Calculated properties

| crystal | space group | system | functional | volume per atom [A^3/atom] |
|---|---|---|---|---|
| Mg4S3Se2Sn | #44 | - | PET-OMAD-S (machine-learned potential) | 19.9 |
| La3LuS3Se3Y2 | #8 | - | HSE06 | 24.1 |
| Ba2BiGaO6 | #225 | - | MACE-MPA-0+D3(BJ) (machine-learned potential) | 14.3 |
| Cu2InRh | #119 | - | SCAN | 14.0 |
| AlAs6In6Sb | #160 | pressure: 4 GPa | PBEsol | 26.5 |
| ordered Mg0.25Hg0.75S | #215 | - | r2SCAN | 25.1 |
| AuC4Cs3N4 | #161 | - | HISS+SOC | 26.1 |
| AgAsCl6Li | #5 | - | SevenNet-l3i5 (machine-learned potential) | 29.4 |